Simulation summary

amorphous indium zinc oxide (1:5 In:Zn) with one O replaced by N (O site, host d(O–Zn) = 1.95, 1.96, 1.96, 2.01 Å, E_F = E_CBM, μ = ½E(N2) and ½E(O2)) was studied in HISS (remark: a learned potential made the glass; not checked against measurements, and a related check on crystals missed; a single hole may be bound too weakly; one site in one model), where its E_form, charge state 0 equals 5.03 eV.
SiF3 on Si-terminated RhSi(011) in the MnP structure, indexed with b < a < c was studied in rev-vdW-DF2 (remark: this method missed its lab check), where its formation energy relative to HF(g), SiH4(g) and H2(g) equals -4.81 eV.
Within r2SCAN+rVV10//rev-vdW-DF2, Ru(hfac) adsorbed on Ru(0001) (hfac: hexafluoroacetylacetonate) (remark: the same calculation in rev-vdW-DF2 missed its lab check) is found to have a ΔE_f (vs. Ru(s), H2O(g), CH4(g), HF(g), H2(g)) of 9.33 eV.
the CH3CH2CH2/TiSi(210) adsorption system (Si-terminated surface, crystal axes chosen so that b < c < a) was studied in optB88-vdW//rev-vdW-DF2 (remark: the same calculation in rev-vdW-DF2 missed its lab check), where its formation energy ΔE_f with respect to gaseous CH4 and H2 equals 1.59 eV.
Al(C2H5)(EtCp) adsorbed on Al/Ir-terminated IrAl(110) was studied in rev-vdW-DF2 (remark: this method missed its lab check), where its formation energy w.r.t. Al(s) + CH4(g) + H2(g) equals 5.11 eV.
a peroxide defect (q = +2) formed by hole self-trapping in amorphous In-Ga oxide with In:Ga = 2:1 (on atoms within a few Å of an O site at the VBM, initially bonded to Ga (1.82 Å), In (2.11 Å) and In (2.25 Å), E_F at the CBM, relative to the pristine film) was studied in HISS (remark: a learned potential made the glass; not checked against measurements, and a related check on crystals missed; one site in one model), where its E_form, charge state +2 equals 3.74 eV.
Within RPBE//rev-vdW-DF2, CHOH/δ-Ni2Si(100) (Ni-terminated, axes b < a < c) (remark: the same calculation in rev-vdW-DF2 missed its lab check) is found to have a formation energy relative to CH4(g), H2O(g) and H2(g) of 2.21 eV.
Within HISS, one added water molecule (whole or as two hydroxyls) in amorphous In-Ga oxide (In:Ga = 1:1) (mean over sites beside voids, Fermi level at the conduction band minimum, against water vapour) (remark: a learned potential made the glass; not checked against measurements, and a related check on crystals missed; without dispersion) is found to have a formation energy (charge 0, as two hydroxyls) of -0.85 eV and a formation energy (charge 0, as a whole molecule) of -0.45 eV.
CH2CCHC(CH2)O/Mo(111) was studied in r2SCAN+rVV10//rev-vdW-DF2 (remark: the same calculation in rev-vdW-DF2 missed its lab check), where its formation energy relative to CH4(g), H2O(g) and H2(g) equals 3.52 eV.
CH3CH(CH3)NC(CH3)N adsorbed on the Co/Si termination of CoSi(100) was studied in rev-vdW-DF2 (remark: this method missed its lab check), where its formation energy relative to CH4(g), NH3(g) and H2(g) equals 3.52 eV.
a-InGaZnO (In:Ga:Zn = 1:3:2) with one O atom replaced by N (on O site, pre-defect bond distances to Ga/In/In = 1.87/2.07/2.07 Å, E_C − E_F = 0, w.r.t. ½N2 and ½O2) was studied in HSE06 (relaxed in HSE06) (remark: a learned potential made the glass; not checked against measurements, and a related check on crystals missed; one site in one model), where its E_form, charge state +1 equals 6.57 eV, its E_form, charge state 0 equals 4.62 eV and its E_form, charge state -1 equals 3.97 eV.
Within DD-PBE0, interstitial O in a non-crystalline In-Ga-Zn mixed oxide (In:Ga:Zn = 2:3:1 by moles of metal) (peroxide configuration when the defect charge is 0, one O coordinated by Ga (1.97 Å) and two In (2.33, 2.58 Å), the other by two In (2.29, 2.43 Å), Fermi energy at the conduction band edge, relative to ½O2) (remark: a learned potential made the glass; not checked against measurements, and a related check on crystals missed; one site in one model) is found to have an E_form, charge state 0 of 1.08 eV and an E_form, charge state -2 of -2.33 eV.
Within rev-vdW-DF2, cyclic CCH(O)CHCHCHCH adsorbed on the Rh(211) surface (remark: this method missed its lab check) is found to have a formation energy relative to H2O(g), CH4(g) and H2(g) of 5.62 eV.
interstitial O in a non-crystalline In-Ga-Zn mixed oxide (In:Ga:Zn = 1:4:1 by moles of metal) (at a site where it rests at charge 0 as a peroxide ion, with O bonded to Ga at 1.84 Å, Zn at 2.04 Å, and O bonded to In at 2.22 Å, Ga at 2.28 Å, Fermi level at the conduction band minimum, against ½O2) was studied in HSE06 (remark: a learned potential made the glass; not checked against measurements, and a related check on crystals missed; a single hole may be bound too weakly; one site in one model; includes a lasting rearrangement of the glass; a lower form of another sort isn't counted), where its E_form, charge state -1 equals 0.14 eV.
CH3NCH2O adsorbed on Cu(111) was studied in rev-vdW-DF2 (remark: this method missed its lab check), where its E_f (vs. CH4(g), NH3(g), H2O(g), H2(g)) equals 2.76 eV.
PH adsorbed on the Al/Co termination of CoAl(110) was studied in optB88-vdW//rev-vdW-DF2 (remark: the same calculation in rev-vdW-DF2 missed its lab check), where its formation energy ΔE_f with respect to gaseous PH3 and H2 equals -1.50 eV.
the molecular O2 interstitial defect in amorphous InZnO (In/Zn = 1/2) (at a site beside a void where it rests at charge 0 as a triplet O2 molecule, with O bonded to In at 2.38 Å, and O bonded to In at 2.57 Å, Fermi level at the conduction band minimum, against O2 gas) was studied in HSE06 (relaxed in HSE06) (remark: a learned potential made the glass; not checked against measurements, and a related check on crystals missed; without dispersion; one site in one model), where its E_form, charge state 0 equals 1.43 eV, its E_form, charge state -1 equals 0.48 eV and its E_form, charge state -2 equals 0.48 eV.
Within HISS, a +2 charged peroxide defect (self-trapped holes) in amorphous indium gallium zinc oxide (In:Ga:Zn = 3:1:2) (on atoms within a few Å of an O site at the top of the valence band, originally bonded to Ga at 1.86 Å, Zn at 1.98 Å, Zn at 2.16 Å, In at 2.21 Å, Fermi level at the conduction band minimum, against the perfect film) (remark: a learned potential made the glass; not checked against measurements, and a related check on crystals missed; one site in one model) is found to have an E_form, charge state +2 of 3.32 eV.
CH3CHCHC adsorbed on Ni(111) was studied in r2SCAN+rVV10//rev-vdW-DF2 (remark: the same calculation in rev-vdW-DF2 missed its lab check), where its formation energy ΔE_f with respect to gaseous CH4 and H2 equals 4.15 eV.
Within HSE06, amorphous gallium zinc oxide (2:1 Ga:Zn) with one O replaced by N (at an O site with original Ga–O bond lengths of 1.84, 1.86 and 1.89 Å, E_F at the CBM, referenced to ½N2 and ½O2) (remark: a learned potential made the glass; not checked against measurements, and a related check on crystals missed; one site in one model) is found to have an E_form, charge state +1 of 6.04 eV and an E_form, charge state -1 of 3.45 eV.
Within optB88-vdW//rev-vdW-DF2, CoCp adsorbed on Si-terminated CoSi2(111) precovered with 16.1 Si per nm² (surface cell area 1.12 nm²) (remark: the same calculation in rev-vdW-DF2 missed its lab check on clean surfaces) is found to have a formation energy w.r.t. Co(s) + CH4(g) + H2(g) of 4.49 eV and a shift in adsorption energy vs. the clean surface (positive if weaker) of 0.33 eV.
an O vacancy near the interface of Si4O5N2 on Si(001) (4.7 Å into the amorphous Si4O5N2 from interface 1, at a site bonded to 2 Si, Fermi level at the VBM of Si, against O2 molecules) was studied in HISS (remark: one site in one model; the defect moves or rebonds away from this site; probably a metastable form; not converged with the cell's size; not checked against measurements), where its E_form(q = +2) equals 6.29 eV.
Within HSE06 (relaxed in HSE06), an interstitial O2 molecule in amorphous In-Zn oxide (In:Zn = 1:3) (at a site beside a void where it rests at charge 0 as a triplet O2 molecule, with O bonded to Zn at 2.36 Å, and O bonded to Zn at 2.31 Å, Fermi level at the conduction band minimum, against O2 gas) (remark: a learned potential made the glass; not checked against measurements, and a related check on crystals missed; without dispersion; one site in one model; includes a lasting rearrangement of the glass) is found to have an E_form, charge state 0 of 2.44 eV.
Within HISS, one extra H2O molecule (intact or dissociated into two OH groups) in amorphous In-Ga-Zn-O (In:Ga:Zn = 10:1:1) (at a site beside a void where it rests at charge 0 as two hydroxyls, with O bonded to In at 2.24 Å, In at 2.24 Å, In at 2.25 Å, and O bonded to Zn at 1.95 Å, In at 2.15 Å, Fermi level at the conduction band minimum, against water vapour) (remark: a learned potential made the glass; not checked against measurements, and a related check on crystals missed; without dispersion; one site in one model) is found to have an E_form, charge state 0 of -1.49 eV.